{"formula": "GaCoTb", "sg": "Pnma", "xc": "r²SCAN", "heat of formation [eV atom⁻¹]": -0.40}
{"formula": "Rb9O2", "sg": "P21/m", "xc": "r2SCAN+rVV10", "heat of formation [eV atom⁻¹]": -0.63}
{"formula": "La4As3F", "sg": "Cmmm", "xc": "r2SCAN+rVV10", "heat of formation [eV atom⁻¹]": -2.04}
{"formula": "Ag4CuCa5", "sg": "P4/mmm", "xc": "r²SCAN", "heat of formation [eV atom⁻¹]": -0.22}